A C atom (in C5H2F6O2; bonded to O and 2 C, and to Si of the surface) of reacted hexafluoroacetylacetone (enol) (inserted into a surface Si-Si bond) on silicon (100) surface (2×1) whose dimers each carry one hydrogen atom and one OH group, with all the groups on the same side of the row (coverage 0.85 per nm²) was studied in r2SCAN ΔSCF on r2SCAN+rVV10 geometries (remark: its lab check passed, but had no case like this; other products may be lower), where its C 1s XPS peak position on a binding-energy scale zeroed at the adsorbate-free surface's vacuum level and calibrated with one measured line equals 291.28 eV.

Within r2SCAN-D4//ωB97X-D3(BJ), the gas-phase dissociation PH2(tBu) → PH2 + tBu (remark: not checked against measurements) is found to have a bond dissociation energy at 0 K of 2.41 eV.

An O atom (bonded to 2 In and 1 Ga; to 3 In and 1 Ga without the defect; 2.97 Å from the defect) at interstitial H (charge -1; as H on metal; nearest metals In at 1.8 Å, In at 2.0 Å, Ga at 3.3 Å, Ga at 3.4 Å and Ga at 3.5 Å) in amorphous indium gallium oxide with an atomic In:Ga ratio of 3:1 was studied in HSE06 on r2SCAN geometries (remark: such values missed their lab check; a learned potential made the glass; usually not the lowest form at this charge; includes a lasting rearrangement of the glass; the sign means little, as η is near 1), where its oxygen-17 quadrupolar coupling C_Q equals 4.19 MHz.

Within rev-vdW-DF2//r2SCAN+rVV10, the reaction C3H10NSi* + H2 → C3H11NSi + H* at a full inhibitor layer of hexamethyldisilazane (bound by SiMe3(NHSiMe3) → SiC3H10N* + SiC3H9*; 1.3 per nm²) on bare Mo(110) (1.54 nm² cell) (remark: r2SCAN+rVV10 missed its lab check on layers' densities and losses; a barrierless path may exist; a higher saddle may lie on the way) is found to have a ΔE$_{TS}$ (vs. separated reactants) of 0.30 eV and a largest on-path barrier, referenced to a local minimum along the path of 1.80 eV.

The reaction OctPO3H2 → C8H18O3P* + H* (by O-H scission; OctPO3H2 = octylphosphonic acid) on bare Ru(0001) (1.57 nm² cell) was studied in RPBE//r2SCAN+rVV10 (remark: not checked against measurements), where its energy of the adsorbed products relative to the separated reactants equals -0.08 eV.

the first transition state in the aqueous cleavage of the Si-Si bond of SiH2(SiH3)-SiH3 (a cluster model of silicon) by OH⁻ (3 further explicit waters, etchant at 1 mol/L, associative path; at this point: Si-O forms) was studied in B3LYP-D4/C-PCM, where its d(Si–Si) for the bond to the leaving group equals 2.340 angstrom, its imaginary-mode frequency ν$_i$ (magnitude) equals 97 cm-1, its interatomic distance r(Si-O) for the developing bond equals 2.232 angstrom and its angle of the bond being formed to the leaving-group bond equals 83 degrees.

Within DD-PBE0, a defect of charge +2 consisting of holes self-trapped as a peroxide in an amorphous oxide of indium, gallium and zinc in the atomic ratio 3:2:1 (Fermi level at the conduction band minimum, against the perfect film) (remark: a learned potential made the glass; not checked against measurements, and a related check on crystals missed) is found to have a standard deviation over sites at the top of the valence band of the formation energy (charge +2) of 0.34 eV.

The reaction C (second layer) + Ge (top layer) → C (top layer) + Ge (second layer) (direct exchange between the top two layers; the two bonded atoms swap places directly, with no adatom or vacancy to help) on otherwise bare Si(001)-2×1 surface with a full top layer of Ge atoms (2.36 nm² cell) was studied in RPBE//r2SCAN+rVV10 (remark: not checked against measurements), where its activation energy equals 2.23 eV and its reverse activation energy equals 1.94 eV.

Within PBEsol, a single Cu adatom on Ta(110) with Ru in a quarter of its top layer (remark: the same calculation in r2SCAN+rVV10 missed its lab check on metal adatoms; the added element's arrangement is assumed) is found to have an adsorption energy relative to the free atom (negative = bound) of -3.891 eV.

Within PBE0-D3(BJ) on r2SCAN+rVV10 geometries, the reaction Hf-O + H2O → Hf-OH + H-O of one molecule with one Hf-O bond in Hf$_2$Si$_2$O$_5$N$_2$ glass (at one 2.11 Å bond picked as typical, with the attacked Hf bonded to 4 O and 2 N, and the leaving O to 1 Si and 2 Hf at angles of 97° and 100° to the bond) (remark: a learned potential made the glass; the attacked bond doesn't fully break) is found to have a calculated E$_g$ (supercell, Γ, product state) of 5.13 eV.

An O atom (bonded to 2 In and 1 Ga; 3.82 Å from the defect) at interstitial H (charge -1; as a hydroxyl; nearest metals Ga at 2.5 Å, Ga at 2.5 Å, Ga at 2.5 Å, In at 2.5 Å and Ga at 3.1 Å) in amorphous indium gallium oxide with an atomic In:Ga ratio of 1:1 was studied in LAK on r2SCAN geometries (remark: such values missed their lab check; a learned potential made the glass; metals trap two of the electrons, and in HSE06 such forms are almost never as stable as charge +1; includes a lasting rearrangement of the glass), where its oxygen-17 quadrupolar coupling C_Q equals 5.50 MHz.

gaseous Fe(O2CH)2 (name: bis(formato)iron) was studied in ωB97M-V//ωB97X-D3(BJ), where its energy of the optimised cation relative to the vertically ionised molecule equals -0.50 eV and its energy change on anion relaxation after vertical electron attachment (with structural rearrangement) equals -0.60 eV.

the gas-phase reaction cyclo[C(CH3)CH2CH2CH2CH2CH] → cyclo[C(CH3)CH2CH2CH2CHCH] + H was studied in r2SCAN-D4//PBE0-D3(BJ) (remark: not checked against measurements), where its 298 K enthalpy of reaction equals 319.2 kJ mol⁻¹.

Within LAK on r2SCAN geometries, an O atom (bonded to 2 In and 1 Ga; 3.94 Å from the defect) at interstitial H (charge -1; as H on metal; nearest metals Zn at 1.8 Å, Zn at 2.0 Å, Ga at 2.0 Å, Ga at 2.8 Å and Zn at 3.1 Å) in amorphous InGaZnO$_4$ quenched at 3 K/ps (remark: such values missed their lab check; a learned potential made the glass; usually not the lowest form at this charge) is found to have an oxygen-17 quadrupolar coupling C_Q of 4.56 MHz.

Within r2SCAN-D4//ωB97X-D3(BJ), the gas-phase dissociative ionization e⁻ + TiCp(OH)2 → Ti(OH)2 + Cp⁺ + 2 e⁻ (remark: not checked against measurements) is found to have a 0 K thermochemical limit for the reaction of 12.20 eV.

The C$_{\mathrm{i}}$ defect in zinc-blende gallium phosphide (with the pure elements as reservoirs) was studied in r2SCAN with HSE06 band edges (remark: a lower state may be missing; not checked against measurements), where its formation energy with the Fermi level at midgap equals 4.72 eV and its stable charge state q at midgap E$_F$ equals 0.00 e.